HISS run on N DB with two Si back bonds near the Si4O5N2/(001) Si interface, 3.7 Å into the amorphous Si4O5N2 from interface 2, total charge 0, reaction: N• + H2 → N-H + H (remark: one path at one site in one model; not checked against measurements) finished: energy of the reaction-path end point relative to the neutral dangling bond and H2 at infinite separation = -0.58 eV, total-energy change from separated reactants to separated products = -0.67 eV
r2SCAN run on V_O near the orthorhombic Hf0.5Zr0.5O2(100)/amorphous SiO2 interface, 0.4 Å into the orthorhombic Hf0.5Zr0.5O2 from interface 2, at a site bonded to 1 Hf + 1 Zr, Fermi level at the VBM of orthorhombic Hf0.5Zr0.5O2, against O2 molecules (remark: one site in one model; not checked against measurements) finished: defect formation energy in charge state +2 = -1.03 eV, defect formation energy in charge state +1 = 2.80 eV, defect formation energy in charge state 0 = 6.56 eV
ωB97X-D3(BJ) run on gaseous CoI(CO), name: carbonyliodocobalt finished: zero-point energy = 0.229 eV, lowest harmonic wavenumber ν̃_min = 40 1/cm, highest harmonic frequency = 2202 1/cm
optB88-vdW//rev-vdW-DF2 run on cubic RuO4 (remark: not checked against measurements) finished: ΔH_f(298 K) from Ru(s) and O2(g, 1 bar), harmonic approximation = -0.800 eV atom⁻¹
HISS run on monoclinic ZrO2, silicon-for-zirconium substitution (Si(Zr)), net spin 0 μB at charge 0 and 1 μB at charge -1, in a metastable form at charge 0 (remark: from an extrapolated curve; such values missed their lab check) finished: E_rel (q = -1, from the q = 0 geometry) = 2.25 eV, Huang–Rhys factor S for relaxation in charge state -1 from the geometry of charge state 0 = 76
r²SCAN+rVV10 run on a-Si2N2O, reaction Si-N + H2 → Si-H + H-N of one molecule with one Si-N bond, at one 1.75 Å bond picked as typical, with the attacked Si bonded to 1 O and 3 N, and the leaving N to 3 Si at angles of 119° and 132° to the bond (remark: a learned potential made the glass; other bonds change too; the highest of 2 saddles) finished: ΔE_ZPE at the TS (vs. free gas + empty glass) = 0.17 eV
HSE06 run on Y–Ge co-doped polar o-phase Hf0.5Zr0.5O2 (Pca2_1) with Y on 6.25% and Ge on 3.12% of cation sites, compensated by vacancies on 1.56% of O sites, stress-free, one quasi-random Zr15Hf14Y2GeO63 cell (remark: not checked against measurements) finished: bulk modulus K (VRH) = 198 GPa, shear modulus (Voigt–Reuss–Hill average) = 96 GPa
transition-state theory on RPBE//r²SCAN+rVV10 run on hydrogen-covered germanium (111) surface, reaction SnCl4(g) + H* → SnCl3* + HCl(g) (exchange with a surface group; the two bonds swap partners) at a surface Ge atom, 1.25 nm² cell (remark: not checked against measurements; a lower path may exist) finished: lg(r/s⁻¹) per free surface site, gas → TS, 1 Torr, 300 °C = -15.3, lg(r/s⁻¹) per free surface site, gas → TS, 1 Torr, 400 °C = -12.7, lg(r/s⁻¹) per free surface site, gas → TS, 1 Torr, 500 °C = -10.7
r²SCAN+rVV10 run on SiMe4 adsorbed on hydroxylated monoclinic HfO2(-111), with 2.3 terminal OH and 2.3 bridging OH per nm², coverage 0.76 per nm², intact finished: shortest C-Hf bond length between adsorbate and surface = 3.02 Å
r²SCAN ΔSCF on r²SCAN+rVV10 geometries run on Mo(110), with half a layer of O in threefold hollows (2×1), surface Mo atom (bonded to O and 10 Mo, and to S of the adsorbate; 1.1 Å below the adsorbate-free surface's top heavy atom) beside reacted HexSH (split into C6H13S (on Mo) and H (on Mo)), coverage 0.89 per nm² (remark: its lab check passed, but had no case like this; other products may be lower) finished: BE(Mo 3d5/2) relative to the Fermi edge with single-line experimental calibration = 228.11 eV, Mo 3d5/2 binding energy shift relative to the substrate peak = 0.22 eV, Mo 3d5/2 initial-state shift vs. the substrate line = 0.32 eV, screening component of the substrate-referenced molybdenum 3d5/2 binding-energy shift = -0.10 eV
r²SCAN+rVV10//rev-vdW-DF2 run on dissociation of adsorbed CO2 into adsorbed CO and O on Ir(211) (remark: not checked against measurements) finished: ΔE_r (each adsorbed species calculated separately) = -1.40 eV
LC-ωPBE-D3(BJ)/SMD//B3LYP-D4 with no outer waters run on aqueous conversion of [Cd(NO3)2(H2O)4] (pentagonal bipyramidal, singlet, ligand bound by 3 O) to [Cd(NO3)2(H2O)3] (pentagonal bipyramidal, singlet, ligand bound by 4 O), balanced by liquid water; ligand, in any protonation state: nitrate (remark: not checked against measurements) finished: standard Gibbs free energy change at 25 °C = -6.9 kJ mol⁻¹
RPBE//r²SCAN+rVV10 run on alpha-cristobalite SiO2 (101) surface, single silanol coverage 4.9 /nm², reaction O-AlMe2* + N2O → O-AlMe(OMe)* + N2 (oxidant's insertion; following O-H* + AlMe3 → O-AlMe2* + CH4; the grafted Al is bonded to one O and one OH of the surface), 1.63 nm² cell (remark: not checked against measurements) finished: energy barrier measured from the adsorbed state = 1.77 eV, ΔE‡ measured from the infinitely separated reactants = 1.84 eV, barrier for the back reaction of the adsorbed products = 4.93 eV, overall energy barrier including desorption (largest rise from any state to a later one) = 1.84 eV
ωB97M-V/C-PCM//B3LYP-D4 with no outer waters and a literature proton hydration energy run on the aqueous half-reaction [MoOF2(OH)2]⁻ + H2O + e⁻ ⇌ [MoF2(OH)4]²⁻ (remark: the same calculation in ωB97M-V/SMD missed its lab check) finished: E°_red (vs. SHE) = -1.25 V
r2SCAN run on low-density amorphous InGaZnO4 (5.53 g/cm³), 14 O atoms (those within 4 Å of the defect) at an O vacancy holding one H (charge -1; as H on metal; the missing O was bonded to 2 In and 1 Zn; nearest metals In at 2.0 Å, In at 2.1 Å, Zn at 2.7 Å, Zn at 3.5 Å and In at 3.6 Å) (remark: not checked against measurements; a learned potential made the glass; it may ionize in a larger cell; metals trap two of the electrons, and in HSE06 such forms are almost never as stable as charge +1; without the cell's charged background, about 0.2 eV higher per unit of positive charge) finished: average defect-induced change in the initial-state O 1s binding energy of the same atoms = 0.04 eV
RPBE on r²SCAN+rVV10 geometries run on In adatom on free-standing 1H-WSe2 monolayer with a W monovacancy (remark: not checked against measurements; leaving the opening costs more) finished: through-sheet diffusion barrier from the deepest site = 1.32 eV
RPBE//rev-vdW-DF2 run on dissociation of adsorbed C2H6 into adsorbed C2H5 and H on Cu(111) (remark: not checked against measurements) finished: ΔE_r (each adsorbed species calculated separately) = 1.30 eV
LAK run on N substituting for O in a Mo(110)/monoclinic HfO2(010)/Mo(110) stack, 9.7 Å from the electrode's outer plane at interface 1, in the monoclinic HfO2, at a site bonded to 3 Hf, 9.4×10¹³ per cm² (remark: one site in one model; not checked against measurements) finished: formation energy at the metal gate Fermi level, chemical potentials from N2 and O2 molecules = 3.68 eV
ωB97M-V/SMD//B3LYP-D4 run on the aqueous oxidation of the Si-H bond of Si(SiH3)2F-H (a cluster model of silicon) by HO2⁻, 3 further explicit waters, etchant at 1 mol/L, multistep oxidation (remark: this method missed its lab check; probably too high, as this functional overestimates saddles with a long O-O bond) finished: electronic energy of the second transition state relative to the separated reactants (H-O forms, Si-H breaks, O-O breaks and H transfer) = -13.5 kJ/mol
RPBE ΔSCF on r²SCAN+rVV10 geometries run on clean Rh(111), C atom (in C8H24N4Ta; bonded to 3 H and N; one of 8 alike) of reacted Ta(NMe2)5 (split into C8H24N4Ta (on Rh) and C2H6N (on Rh)), coverage 1.01 per nm² (remark: its lab check passed, but had no case like this; other products may be lower; the hole is probably overscreened in this small cell; a charge-transfer final state, so the main line may lie higher) finished: BE(C 1s) relative to the Fermi edge with single-line experimental calibration = 286.05 eV
ωB97M-V/SMD//B3LYP-D4 with no outer waters run on aqueous [Ti(C6H5O2)(OH)(H2O)4]²⁺, octahedral, singlet, ligand bound by 1 phenolic O, protonated at phenolic O; ligand, in any protonation state: catecholate finished: HOMO energy level (E_HOMO) = -8.719 eV, E_LUMO (possibly a diffuse state) = -0.762 eV, solvation free energy (continuum model) = -901.9 kJ mol⁻¹, dipole moment relative to the centre of mass = 21.22 D
ωB97X-V run on ligand-transfer intermediate in the gas-phase reaction WOF4 + BH3 → WH(O)F3 + BH2F, singlet, with both the old and the new bonds finished: distance between the W and F atoms whose bond is broken in the reaction = 2.21 Å, W-F MBO (bond broken on reaction) = 0.28, distance between the B and H atoms whose bond is broken in the reaction = 1.41 Å, B-H MBO (bond broken on reaction) = 0.43, W–H distance (bond formed in the reaction) = 1.85 Å, MBO(W–H) for the bond formed during the reaction = 0.52
LAK on r²SCAN geometries run on amorphous In-Ga-Zn-O (In:Ga:Zn = 10:1:1), O atom (bonded to 4 In at 2.09 to 2.29 Å), defect-free, quenched sample 4 (remark: such values missed their lab check; a learned potential made the glass) finished: ¹⁷O quadrupolar coupling constant C_Q = 1.99 MHz
HSE06 on r²SCAN geometries run on amorphous Ga-Zn oxide (Ga:Zn = 5:1), Ga atom (neighbours O at 1.86, 1.92, 1.92, 2.04 and 2.13 Å; nearest metal Zn at 3.02 Å; 4.85 Å from the defect) at an O vacancy (charge +1; the missing O was bonded to 3 Ga; nearest metals Ga at 1.6 Å, Ga at 2.7 Å, Ga at 2.8 Å, Ga at 3.1 Å and Ga at 3.4 Å) (remark: not checked against measurements; a learned potential made the glass; this method's Ga and In couplings were 30 to 70% too small in two measured radicals; the isotropic part lacks core polarization; this form is never the stable one in HSE06) finished: Fermi contact term of the ⁶⁹Ga nucleus = 59.2 MHz, principal value of A(⁶⁹Ga) with the smallest magnitude = 57.2 MHz, ⁶⁹Ga hyperfine principal value (intermediate in magnitude) = 57.5 MHz, principal value of A(⁶⁹Ga) with the largest magnitude = 63.0 MHz
scalar-relativistic LDA run on carbon–iridium neutral-atom pair in isolation, lowest electronic state found, head-on collision, by centre-of-mass energy (remark: not checked against measurements) finished: classical turning point at 300 eV = 0.644 Å, classical turning point at 1000 eV = 0.4444 Å, classical turning point at 3000 eV = 0.2964 Å
LAK on r²SCAN geometries run on amorphous Ga2O3, O atom (neighbours Ga at 1.86 Å (which has 5 O), Ga at 1.87 Å (4 O), Ga at 1.90 Å (4 O); 2.38 Å from the defect) at an O vacancy holding one H (charge +1; as H on metal; the missing O was bonded to 4 Ga; nearest metals Ga at 1.8 Å, Ga at 2.1 Å, Ga at 2.2 Å, Ga at 2.3 Å and Ga at 3.4 Å) (remark: such values missed their lab check; a learned potential made the glass) finished: ¹⁷O quadrupolar coupling constant C_Q = 7.01 MHz, η_Q = 0.15
harmonic transition-state theory on optB88-vdW//rev-vdW-DF2 run on the reaction SiHCl2* → SiCl2* + H* on Mo/Si-terminated tetragonal MoSi2(110) (remark: the same calculation in rev-vdW-DF2 missed its lab check on barriers) finished: log10 k_fwd (s⁻¹) at 200 °C = 9.3, log10 k_fwd (s⁻¹) at 300 °C = 10.1, log10 k_fwd (s⁻¹) at 400 °C = 10.7, log10 of the reverse rate coefficient in s⁻¹ per surface site at 300 °C, for unit coverages of the reacting species = 10.8
transition-state theory on ωB97M-V//r²SCAN+rVV10 run on Si0.5Ge0.5(100)-(2×1), with one H on each dimer atom, reaction Ge2H6 → GeH2(GeH3)* + H* (opening one of the surface's Si-Ge bonds), 1.22 nm² cell, gas at 10 Pa (remark: r2SCAN+rVV10 missed its lab check on sticking probabilities; one random arrangement of the alloy; with estimated vibrations) finished: log10(r_net / s⁻¹) per site at 150 °C, competing reactions neglected = -19.7, log10(r_net / s⁻¹) per site at 250 °C, competing reactions neglected = -15.8, log10(r_net / s⁻¹) per site at 350 °C, competing reactions neglected = -13.0, log10(r_net / s⁻¹) per site at 450 °C, competing reactions neglected = -11.1
r²SCAN+rVV10 run on amorphous Al2O3 with 7.2 OH per nm², surface Al atom (bonded to 5 O, and to O of the adsorbate; 2.0 Å below the adsorbate-free surface's top heavy atom) beside intact adsorbed MeCHO, coverage 0.90 per nm² (remark: one small patch, and a learned potential made the glass; the surface is metastable, as it has a lower form; at best metastable, as a reacted form is lower) finished: shortest Al–O bond = 1.83 Å, d_max(Al–O) = 2.08 Å, substrate–adsorbate bond distance d(Al–O) = 2.00 Å
r²SCAN ΔSCF on r²SCAN+rVV10 geometries run on clean GaN(10-10) surface, C atom (in C2H6N; bonded to 3 H and N; one of 2 alike) of the adsorbed product of the step Hf(NMe2)4 → Hf(NMe2)3* + NMe2*, coverage 1.01 per nm² (remark: its lab check passed, but had no case like this; the product may have lower forms) finished: C 1s XPS binding energy referred to the vacuum level of the surface before adsorption and calibrated to a single measured peak = 290.35 eV
HSE06 on r²SCAN geometries run on amorphous In-Ga-Zn-O (In:Ga:Zn = 3:1:2), Ga atom (bonded to 4 O; 2.59 Å from the defect) at an O vacancy (charge +2; the missing O was bonded to 2 In and 1 Ga; nearest metals In at 2.3 Å, In at 2.4 Å, Ga at 2.6 Å, Zn at 3.4 Å and Ga at 3.5 Å) (remark: such values missed their lab check; a learned potential made the glass) finished: nuclear quadrupole coupling constant C_Q of ⁷¹Ga = -19.7 MHz
r²SCAN+rVV10 run on few-layer WS2 (5 layers, stacking order AbA-BcB-AbA-BaB-AcA), sites lettered from the bottom, anions in capitals finished: unit-cell parameter frozen at the single-layer value = 3.173 Å